Computed values

Compound, Symmetry, Case, Theory, Remark, Result
quadruple perovskite Cs₄Bi₂CdCl₁₂, -, -, r²SCAN+rVV10, -, bulk modulus 20 GPa
BaCo(SO4)2, P-1, -, r²SCAN+U, -, magnetic moment per atom 0.0 μ_B/atom
LaAg₂O₄, No. 15, -, r²SCAN, -, energy offset ΔE to the next same-spin valence band 0.98 eV
Sr₂Zn₂O₂TeSe, No. 156, -, r²SCAN, -, average electron effective mass 0.24 mₑ
ZrRuRhSn, No. 216, -, r²SCAN, -, shortest Ru–Sn bond length 2.80 Å; shortest Zr–Rh bond length 2.80 Å; shortest Zr–Ru bond length 2.80 Å
Ti₃MnRu₄, No. 123, Mössbauer signal from 99Ru nuclei, r²SCAN, -, mean IS (vs. metallic Ru) -0.03 mm/s
SmMgIn, P-62m, -, r²SCAN, "metallic, and in good metals electrons carry most of the heat", B/G ratio 1.35; longitudinal wave speed c_L 4.29 km/s; transverse speed of sound 2.61 km/s; average sound speed v_avg 2.89 km/s; Θ_D 289 K; minimum lattice thermal conductivity κ_min 0.60 W/m·K
AgCrP₂Se₆, No. 5, -, r²SCAN+rVV10, -, mean Ag Bader volume 19.0 Å^3; mean Cr Bader volume 11.1 Å^3; mean P Bader volume 14.8 Å^3; mean Se Bader volume 28.9 Å^3
BiTi2TaO8, C2/m, -, r²SCAN, -, average electron effective mass 2.70 mₑ
Li₃NbO₄, No. 13, -, HSE, -, calculated E_gap 5.5 eV
C₁₄H₁₁NO, No. 4, -, r²SCAN+rVV10 shifted to the HSE06 gap, -, principal refractive index at 589 nm (axis inclined 43° to c) 1.70; refractive index for 589 nm light polarised at an angle of 44° to the a-axis 1.94; n_b(589 nm) 2.06
FrCoF6, P-1, -, r²SCAN+U, -, average electron effective mass 32.00 mₑ
BaNiBi₂, No. 63, -, r²SCAN+rVV10, "metallic, and in good metals electrons carry most of the heat", B/G ratio 2.27; longitudinal wave speed c_L 3.12 km/s; transverse speed of sound 1.64 km/s; average sound speed v_avg 1.84 km/s; Θ_D 180 K; minimum lattice thermal conductivity κ_min 0.38 W/m·K
Nb₃SeBr₇, No. 156, -, r²SCAN+rVV10, -, average electron effective mass 3.10 mₑ
C₁₀H₁₀Cl₄I₂N₂O₂U, No. 12, -, r²SCAN + SOC, -, valence-band spin splitting Δ_v 0.00 meV; VB spin-splitting coefficient α 0.00 eV Å; conduction-band spin splitting 0.00 meV; conduction band spin splitting parameter α_c 0.00 eV Å
NiAu₃Bi₈, No. 148, -, r²SCAN+rVV10, -, Ni 3d partial density of states at the Fermi level per eV per Ni atom 0.53; Au 5d partial density of states at the Fermi level per eV per Au atom 0.12; Bi 6s partial density of states at the Fermi level per eV per Bi atom 0.040; Bi 6p partial density of states at the Fermi level per eV per Bi atom 0.58
BiGa₂Al(BO₃)₄, No. 5, -, r²SCAN, -, effective hole mass parallel to b 1.6 mₑ; hole effective mass at 16° from [101̄] 1.6 mₑ; hole effective mass at 4° from [101] 4.3 mₑ
CaSn₃I₈, No. 166, -, r²SCAN+rVV10, -, formation energy relative to the convex hull 1 meV/atom; cohesive energy 2.87 eV/atom; ρ 4.81 g/cm³; E_form (SOC) -0.834 eV/atom
CoIrSn₄, No. 123, -, r²SCAN, -, "mean ε2 over 800–2500 nm (interband only, no Drude term) 27"
C₁₃H₁₃N₃O₂, No. 4, -, r²SCAN+rVV10, -, density-of-states mass of conduction electrons 4.3 mₑ; N_c at 300 K 2.2e+20 cm⁻³; energy separation to the next conduction band 0.09 eV; hole eff. mass 3.6 mₑ; hole density-of-states effective mass 3.8 mₑ; effective density of states at the valence band edge at 300 K 1.8e+20 cm⁻³
Na₃BeO₃, No. 14, -, r²SCAN shifted to the HSE06 gap, -, long-wavelength refractive index 1.78; electronic dielectric constant 3.16; optical constant n at 589 nm 2.04; static electronic birefringence 0.441; birefringence at 589 nm 0.768; direct-transition absorption onset at α = 1 × 10⁴ cm⁻¹ 2.32 eV
Y2AuSi2, C2/m, -, r²SCAN, -, density of electronic states at ε_F 0.55 per eV per atom
Y(SeO₃)Br, No. 62, -, r²SCAN, -, calculated E_gap 4.6 eV
SrAuSn, No. 12, -, r²SCAN, -, λ at the reflectance dip 740 nm; minimum reflectance of the dip 49 %